HSE06 predicts that a Se dopant on an O site in beta-gallium(III) oxide (4-fold Ga-coordinated O site, mean distance 2.01 Å, total magnetic moment 0 μB for q = +6 and 1 μB for q = +5) (remark: it has rearranged away from the named sites; one charge is never the lowest (negative U); an unsure charge correction; from an extrapolated curve; such values missed their lab check) has an E(q = +5, Req of q = +6) − E(q = +5, Req of q = +5) of 2.07 eV and a dimensionless Huang–Rhys coupling constant S for the defect relaxing in charge state +5 from its charge +6 geometry of 59.

r2SCAN predicts that an As dopant on an O site in cubic indium(III) oxide (M_tot = 0 μ_B at q = +3, M_tot = 1 μ_B at q = +2, metastable state at q = +3) (remark: it has rearranged away from the named sites; a lower electronic state was found; one charge is never the lowest (negative U); such values missed their lab check) has an E(q = +3, Req of q = +2) − E(q = +3, Req of q = +3) of 1.77 eV.

HISS gives a W-site vacancy in tungstenite (tungsten disulfide) (#194) (spin magnetic moments of 0 and 1 μB in charge states 0 and -1, respectively) (remark: such values missed their lab check) an E(q = 0, Req of q = -1) − E(q = 0, Req of q = 0) of 0.09 eV, a dimensionless Huang–Rhys coupling constant S for the defect relaxing in charge state 0 from its charge -1 geometry of 5.0, a ħΩ (charge 0, 0/-1 configuration coordinate) of 18 meV, an E(q = -1, Req of q = 0) − E(q = -1, Req of q = -1) of 0.08 eV, a dimensionless Huang–Rhys coupling constant S for the defect relaxing in charge state -1 from its charge 0 geometry of 4.6 and a ħΩ (charge -1, 0/-1 configuration coordinate) of 18 meV.

HSE06 predicts that the Ge-Ge pair (Ge(Si)–Ge(Si)) in beta-silicon nitride (M_tot = 1 μ_B at q = -1, M_tot = 0 μ_B at q = -2, metastable state at q = -2) (remark: one charge is never the lowest (negative U); such values missed their lab check) has an E(q = -1, Req of q = -2) − E(q = -1, Req of q = -1) of 1.58 eV, a dimensionless Huang–Rhys coupling constant S for the defect relaxing in charge state -1 from its charge -2 geometry of 38, a ħΩ (charge -1, -1/-2 configuration coordinate) of 37 meV, an E(q = -2, Req of q = -1) − E(q = -2, Req of q = -2) of 1.31 eV, a dimensionless Huang–Rhys coupling constant S for the defect relaxing in charge state -2 from its charge -1 geometry of 29 and a ħΩ (charge -2, -1/-2 configuration coordinate) of 41 meV.

HSE06 gives a Ta dopant on an Al site in α-aluminum oxide (spin magnetic moments of 3 and 2 μB in charge states -1 and -2, respectively) (remark: such values missed their lab check) an E(q = -1, Req of q = -2) − E(q = -1, Req of q = -1) of 2.43 eV.

HSE06 predicts that the C-vacancy pair (C(N)–V(Al)) in aluminum nitride (AlN) (M_tot = 0 μ_B at q = 0, M_tot = 1 μ_B at q = -1, metastable state at q = 0) (remark: one charge is never the lowest (negative U); the same atoms are lower as another defect; a lower electronic state was found; such values missed their lab check) has an E(q = 0, Req of q = -1) − E(q = 0, Req of q = 0) of 0.45 eV, a dimensionless Huang–Rhys coupling constant S for the defect relaxing in charge state 0 from its charge -1 geometry of 7.1, a ħΩ (charge 0, 0/-1 configuration coordinate) of 46 meV, an E(q = -1, Req of q = 0) − E(q = -1, Req of q = -1) of 0.47 eV, a dimensionless Huang–Rhys coupling constant S for the defect relaxing in charge state -1 from its charge 0 geometry of 6.7 and a ħΩ (charge -1, 0/-1 configuration coordinate) of 55 meV.

HSE06 gives Cu on Ga's site in zinc-blende GaSb (F-43m) (net spin 1 μB at charge -1 and 0 μB at charge -2) (remark: depends on the cell's size; such values missed their lab check) an E(q = -1, Req of q = -2) − E(q = -1, Req of q = -1) of 0.03 eV, a dimensionless Huang–Rhys coupling constant S for the defect relaxing in charge state -1 from its charge -2 geometry of 2.7, a ħΩ (charge -1, -1/-2 configuration coordinate) of 10 meV, an E(q = -2, Req of q = -1) − E(q = -2, Req of q = -2) of 0.04 eV, a dimensionless Huang–Rhys coupling constant S for the defect relaxing in charge state -2 from its charge -1 geometry of 3.0 and a ħΩ (charge -2, -1/-2 configuration coordinate) of 12 meV.

HISS gives a Tc dopant on a Zr site in monoclinic zirconium dioxide (#14) (M_tot = 2 μ_B at q = -3, M_tot = 1 μ_B at q = -4, metastable state at q = -3) (remark: one charge is never the lowest (negative U); such values missed their lab check) an E(q = -3, Req of q = -4) − E(q = -3, Req of q = -3) of 1.57 eV and an E(q = -4, Req of q = -3) − E(q = -4, Req of q = -4) of 0.88 eV.

r2SCAN predicts that the Bi-Si pair (Bi(Si)–Si(i)) in silicon (Si) (spin magnetic moments of 0 and 1 μB in charge states +3 and +2, respectively) (remark: one charge is never the lowest (negative U); the pair isn't bound at some charges; such values missed their lab check) has an E(q = +3, Req of q = +2) − E(q = +3, Req of q = +3) of 0.32 eV, a dimensionless Huang–Rhys coupling constant S for the defect relaxing in charge state +3 from its charge +2 geometry of 17, a ħΩ (charge +3, +3/+2 configuration coordinate) of 19 meV, an E(q = +2, Req of q = +3) − E(q = +2, Req of q = +2) of 0.13 eV, a dimensionless Huang–Rhys coupling constant S for the defect relaxing in charge state +2 from its charge +3 geometry of 7.1 and a ħΩ (charge +2, +3/+2 configuration coordinate) of 18 meV.

HISS predicts that the S-vacancy pair (S(N)–V(Ga)) in gallium nitride (GaN) (M_tot = 3 μ_B at q = +1, M_tot = 2 μ_B at q = 0, metastable state at q = 0) (remark: the spin is unsure; such values missed their lab check) has an E(q = +1, Req of q = 0) − E(q = +1, Req of q = +1) of 0.69 eV, a dimensionless Huang–Rhys coupling constant S for the defect relaxing in charge state +1 from its charge 0 geometry of 16, a ħΩ (charge +1, +1/0 configuration coordinate) of 38 meV, an E(q = 0, Req of q = +1) − E(q = 0, Req of q = 0) of 0.71 eV, a dimensionless Huang–Rhys coupling constant S for the defect relaxing in charge state 0 from its charge +1 geometry of 16 and a ħΩ (charge 0, +1/0 configuration coordinate) of 40 meV.

r2SCAN gives the vacancy-vacancy pair (V(O)–V(Zr)) in ordered Hf0.5Zr0.5O2 (#7) (on the O sublattice with 1 Hf and 2 Zr neighbours, average bond length 2.11 Å, total magnetization 0 μB for q = 0 and 1 μB for q = -1) (remark: one charge is never the lowest (negative U); from an extrapolated curve; such values missed their lab check) an E(q = 0, Req of q = -1) − E(q = 0, Req of q = 0) of 4.59 eV and a dimensionless Huang–Rhys coupling constant S for the defect relaxing in charge state 0 from its charge -1 geometry of 69.

HSE06 gives the Al-As pair (Al(Si)–As(Si)) in α-quartz silica (spin magnetic moments of 1 and 0 μB in charge states -1 and -2, respectively) (remark: one charge is never the lowest (negative U); the pair isn't bound at some charges; such values missed their lab check) an E(q = -1, Req of q = -2) − E(q = -1, Req of q = -1) of 1.61 eV, a dimensionless Huang–Rhys coupling constant S for the defect relaxing in charge state -1 from its charge -2 geometry of 40, a ħΩ (charge -1, -1/-2 configuration coordinate) of 34 meV, an E(q = -2, Req of q = -1) − E(q = -2, Req of q = -2) of 1.86 eV, a dimensionless Huang–Rhys coupling constant S for the defect relaxing in charge state -2 from its charge -1 geometry of 43 and a ħΩ (charge -2, -1/-2 configuration coordinate) of 38 meV.